{"compound": "BaPd2Cd", "space_group": "No. 59", "method": "r2SCAN", "a-axis lattice constant [angstrom]": 4.624, "unit-cell edge length b [angstrom]": 7.422, "unit-cell parameter c [angstrom]": 5.966, "crystal density [g/cm³]": 7.505, "mean nearest-neighbour (NN) spacing [angstrom]": 2.837, "mean nearest-neighbour (NN) distance of palladium for a coordination number of 10 [angstrom]": 3.046}